First-principles data

| Compound | Symmetry | Theory | Remark | Net magnetic moment [μB/atom] |
|---|---|---|---|---|
| SrLa4Si3O13 | P-3 | r2SCAN meta-GGA | - | 0.0 |
| tetragonal Zn₁₆GeSi₇O₃₂ | #82 | r2SCANh | - | 0.0 |
| rhombohedral Zr₆ZnN | #148 | r2SCAN meta-GGA | the magnetic order is undecided | 0.2 |
| tetragonal CaPtSi₃ | #107 | r2SCAN meta-GGA | - | 0.0 |
| tetragonal TbPd₅Sb | #123 | r2SCAN meta-GGA | 4f moments left out | 0.0 |
| rhombohedral CrSn₂₄Ge₇Te₃₂ | #160 | r2SCAN+rVV10 | - | 0.1 |
| Ti3GaO | Pm-3m | r2SCAN meta-GGA | - | 0.6 |
| Ba3SeO6 | C2/m | r2SCAN meta-GGA | - | 0.0 |